Calculated properties

* trigonal CaY₃O₂N₂ (space group P3m1, no. 156): r2SCAN transparency bandwidth above the lowest plasmon energy 0.58 eV, width of the hyperbolic energy window 0.53 eV, CIELAB chroma C*ab 5, lightness L* 47, colour coordinate a* 1, b* (yellowness/blueness) -5
* monoclinic AgCd₂InS₄ (space group Cm, no. 8): AMSET without the carriers' screening of phonons (r²SCAN's bands fitted to HSE06's, with spin-orbit coupling) fraction of electron scattering due to polar phonons in the pure crystal at room temperature 92 %, ratio of the maximum n-type power factor along the best axis to the worst-axis power factor at the same carrier concentration (AMSET, 300 K) 1.1, AMSET-calculated best-axis power factor (PF) at room temperature, maximized over electron concentration 2.5 μW/(cm K²), n-type electrical conductivity from AMSET at a carrier density of 10¹⁹ cm⁻³ and T = 300 K 199 S/cm, AMSET-calculated mobility at room temperature for an electron concentration of 10¹⁹ cm⁻³ 124 cm²/Vs
* tetragonal YAuTe₂ (space group P4̄2₁m, no. 113): r2SCAN atomic volume 28.9 Å3/atom
* tetragonal Sr₄Sb₂Te (space group I4̄2d, no. 122): r²SCAN+rVV10 ΔE vs. competing phases -32 meV/atom
* Cs2SnO3 (space group Cmcm): r2SCAN net spin moment 0.00 μ_B/atom
* Sc2MgIr2Sb2 (space group P-4m2), (100) surface: r2SCAN work function φ 3.85 eV
* BaScSb (space group P4/nmm): r²SCAN+rVV10 theoretical density 5.15 g/cm^3, ΔE vs. competing phases 62 meV/atom, cohesive energy of the solid 4.06 eV/atom, total density of states (TDOS) at EF 0.57 per eV per atom
* hexagonal Ta₇Ir₆B₈ (space group P6/m, no. 175): r2SCAN G 146 GPa, elastic modulus (E) 381 GPa
* La2Co2Al (space group C2/c): r2SCAN net spin moment 0.00 μ_B/atom
* LaGaGeO5 (space group Pbam): r2SCAN atomic volume 12.0 Å3/atom
* tetragonal Ti₃W₂Zn (space group P4/mmm, no. 123): r2SCAN net spin moment 0.00 μ_B/atom
* CsNi2P2 (space group I4/mmm): r2SCAN theoretical density 4.95 g/cm^3, ΔE vs. competing phases 38 meV/atom, cohesive energy of the solid 3.93 eV/atom, total density of states (TDOS) at EF 0.43 per eV per atom
* tetragonal KBa₃Zr₂Nb₂O₁₂ (space group P4̄m2, no. 115): r2SCAN RMS Fermi velocity vF,rms 4.24 10⁵ m/s, plasma frequency along the a axis 2.55 eV, plasma frequency along the b axis 2.55 eV, c-axis plasma frequency 2.51 eV
* rhombohedral Ti₄SiN₃ (space group R3̄m, no. 166): r2SCAN enthalpy of formation -1.62 eV/atom
* orthorhombic CaRh₂O₄ (space group Pnma, no. 62), temperature: 300: Boltzmann equation in PET-MAD, on a structure that the potential relaxed and DFT didn't κC/(κP + κC) at room temperature (phonon BTE, ML potential) 4.02 %, four-phonon scattering fraction for heat-carrying phonons at room temperature (BTE, MLIP) 18.4 %, cutoff MFP giving half of the total lattice thermal conductivity at room temperature by the BTE with a machine-learned force field 40.2 nm, a-axis lattice thermal conductivity at room temperature (BTE, machine-learned potential) 5.24 W/(m K), phononic thermal conductivity κph parallel to the crystallographic b axis at room temperature from the BTE with a machine learning potential (MLP) 23.05 W/(m K), MLIP-based BTE lattice thermal conductivity along c at room temperature 8.81 W/(m K)
* orthorhombic BaO₃ (space group Aea2, no. 41): r2SCAN atomic volume 16.8 Å3/atom
* orthorhombic LaBiO₂Te(131) (space group Cmcm, no. 63): r2SCAN E_surf 0.60 J m⁻²
* HfSi2As2S2 (space group P-3m1): r²SCAN+D4 atomic volume 22.8 Å3/atom
* tetragonal Cs₂PdSe₁₆ (space group P4̄b2, no. 117), temperature: 300: r²SCAN+rVV10 κL,c(300 K) from DFT (r2SCAN) + phonon BTE 0.23 W/(m K)
* cubic HfIr₂ (space group Fm3̄m, no. 225): r2SCAN net spin moment 0.00 μ_B/atom
* pyrochlore Lu₂Mn₂O₇, temperature: 300: Boltzmann equation in the hybrid HSE06 (remark: without scattering by spins) average κL at room temperature (HSE06, BTE) 3.69 W/(m K), κL along the lowest-κ direction at room temperature (HSE06, BTE) 3.69 W/(m K), ratio of maximum to minimum directional lattice thermal conductivity at room temperature from the Boltzmann transport equation with HSE06 1.00
* stannite Cu₂HgSiTe₄ (space group I4̄2m, no. 121): r²SCAN for the defects, against the other code's G0W0 band edges p-type doping limit above the G0W0 VBM -0.06 eV, n-type Fermi-level limit below the G₀W₀ conduction band edge 0.00 eV
* ScTiOs2 (space group Fm-3m): PBEsol calculated band-gap energy 0.00 eV
* inverse perovskite LiBaH₃(210): r2SCAN E_surf 0.70 J m⁻²